With a mean-field microkinetic model on r2SCAN+rVV10//rev-vdW-DF2 (worse than guessing on published processes), we obtain for thermally activated ALD of Mo on molybdenum (110) with a MoOF4 half-cycle followed by the AlH3(N(CH3)3) half-cycle (doses: 10 Pa for 2 s then 100 Pa for 10 s, with 5 s purges) (remark: this model missed its lab check; some by-products' volatility is assumed; saturation is unsure, as dense layers rebuild the surface; no growth of Mo, with solid Al2O3 favoured; that may be false, as this functional puts deposition too far uphill; the co-reactant alone keeps depositing its own metal; not yet steady; a gap in growth may be false, as a full layer can jam in the model) a net per-cycle Mo growth at 400 °C of 0.00 atoms/nm².